{"compound": "amorphous In–Sn–Zn–O (15 at.% In, 13.8 at.% Sn, 10.6 at.% Zn and 60.6 at.% O)", "method": "r2SCAN+rVV10", "remark": "a learned potential made the glass", "electronic dielectric constant": 4.42, "ε_static": 15.4}
{"compound": "amorphous Hf55Al45 oxynitride with 50% N", "method": "r2SCAN+rVV10", "remark": "a learned potential made the glass", "electronic dielectric constant": 5.02, "ε_static": 18.5}
{"compound": "amorphous In–Ga–Sn–O (23.8 at.% In, 10.1 at.% Ga, 5.1 at.% Sn and 61 at.% O)", "method": "r2SCAN+rVV10", "remark": "a learned potential made the glass", "electronic dielectric constant": 4.26, "ε_static": 15.0}
{"compound": "amorphous SiN:H (50 at.% Si, 35 at.% N and 15 at.% H, 2.273 g/cc)", "method": "r2SCAN+rVV10", "remark": "a learned potential made the glass", "electronic dielectric constant": 6.03, "ε_static": 10.0}
{"compound": "amorphous Si–K–Ca–O (24 at.% Si, 8.4 at.% K, 7.6 at.% Ca and 59.9 at.% O)", "method": "r2SCAN+rVV10", "remark": "a learned potential made the glass; the cells have voids", "electronic dielectric constant": 2.35, "ε_static": 6.28}
{"compound": "amorphous Si–Al–O–N (27.4 at.% Si, 12.9 at.% Al, 30.4 at.% O and 29.2 at.% N)", "method": "r2SCAN+rVV10", "remark": "a learned potential made the glass", "electronic dielectric constant": 3.29, "ε_static": 7.82}
{"compound": "amorphous Hf–Al–O (26.1 at.% Hf, 8.7 at.% Al and 65.2 at.% O)", "method": "r2SCAN+rVV10", "remark": "a learned potential made the glass", "electronic dielectric constant": 4.02, "ε_static": 15.8}
{"compound": "amorphous SiN:H (36 at.% Si, 29 at.% N and 35 at.% H, 2.274 g/cc)", "method": "r2SCAN+rVV10", "remark": "a learned potential made the glass", "electronic dielectric constant": 4.25, "ε_static": 6.83}
{"compound": "amorphous B38N38H24 at 3.210 g/cm³", "method": "r2SCAN+rVV10", "remark": "a learned potential made the glass; the glass is under strong stress", "electronic dielectric constant": 4.87, "ε_static": 8.33}
{"compound": "amorphous Al–Mg–B–O–N (28.8 at.% Al, 10.8 at.% Mg, 7.5 at.% B, 28 at.% O and 24.8 at.% N)", "method": "r2SCAN+rVV10", "remark": "a learned potential made the glass", "electronic dielectric constant": 3.37, "ε_static": 8.88}
{"compound": "amorphous Si–B–O–N (34.8 at.% Si, 7.6 at.% B, 10.4 at.% O and 47.2 at.% N)", "method": "r2SCAN+rVV10", "remark": "a learned potential made the glass", "electronic dielectric constant": 3.76, "ε_static": 7.64}
{"compound": "amorphous Hf–Al–O–N (30.4 at.% Hf, 9.6 at.% Al, 30 at.% O and 30 at.% N)", "method": "r2SCAN+rVV10", "remark": "a learned potential made the glass", "electronic dielectric constant": 5.56, "ε_static": 22.8}
{"compound": "amorphous Hf–Ba–O (20.6 at.% Hf, 19 at.% Ba and 60.3 at.% O)", "method": "r2SCAN+rVV10", "remark": "a learned potential made the glass", "electronic dielectric constant": 3.64, "ε_static": 15.6}
{"compound": "amorphous Si–B–Al–O–N (24.6 at.% Si, 13.1 at.% B, 3.3 at.% Al, 29.5 at.% O and 29.5 at.% N)", "method": "r2SCAN+rVV10", "remark": "a learned potential made the glass", "electronic dielectric constant": 2.96, "ε_static": 5.75}
{"compound": "amorphous Ge20Si12As5Se63", "method": "r2SCAN+rVV10", "remark": "a learned potential made the glass", "electronic dielectric constant": 6.22, "ε_static": 9.44}
{"compound": "amorphous Hf–Al–La–Si–O (16.7 at.% Hf, 16 at.% Al, 1.8 at.% La, 1.8 at.% Si and 63.7 at.% O)", "method": "r2SCAN+rVV10", "remark": "a learned potential made the glass", "electronic dielectric constant": 3.62, "ε_static": 14.7}
{"compound": "amorphous Zr–Al–Ta–O (25.2 at.% Zr, 5 at.% Al, 3.4 at.% Ta and 66.4 at.% O)", "method": "r2SCAN+rVV10", "remark": "a learned potential made the glass", "electronic dielectric constant": 4.42, "ε_static": 20.9}
{"compound": "amorphous Si–Zr–O (26 at.% Si, 7.3 at.% Zr and 66.7 at.% O)", "method": "r2SCAN+rVV10", "remark": "a learned potential made the glass", "electronic dielectric constant": 2.56, "ε_static": 5.92}
{"compound": "amorphous Al–Ti–Y–O (20.8 at.% Al, 11.3 at.% Ti, 5.7 at.% Y and 62.3 at.% O)", "method": "r2SCAN+rVV10", "remark": "a learned potential made the glass", "electronic dielectric constant": 3.76, "ε_static": 15.0}
{"compound": "amorphous GeAsTe (atomic ratio Ge:As:Te = 27:43:30)", "method": "r2SCAN+rVV10", "remark": "a learned potential made the glass", "electronic dielectric constant": 15.9, "ε_static": 21.8}
{"compound": "amorphous Zn–Ga–Sn–O (31.2 at.% Zn, 8.6 at.% Ga, 5.4 at.% Sn and 54.9 at.% O)", "method": "r2SCAN+rVV10", "remark": "a learned potential made the glass", "electronic dielectric constant": 4.10, "ε_static": 14.0}
{"compound": "amorphous SiAsTeSe (atomic ratio Si:As:Te:Se = 23:11:8:58)", "method": "r2SCAN+rVV10", "remark": "a learned potential made the glass", "electronic dielectric constant": 5.35, "ε_static": 6.86}
{"compound": "an amorphous solid of 54.8% PbO, 18.3% Bi2O3, 9.1% Al2O3, 17.8% SiO2 by moles", "method": "r2SCAN+rVV10", "remark": "a learned potential made the glass", "electronic dielectric constant": 4.41, "ε_static": 17.4}
{"compound": "amorphous Zn–Si–O (32.2 at.% Zn, 11.9 at.% Si and 55.9 at.% O)", "method": "r2SCAN+rVV10", "remark": "a learned potential made the glass", "electronic dielectric constant": 3.27, "ε_static": 9.68}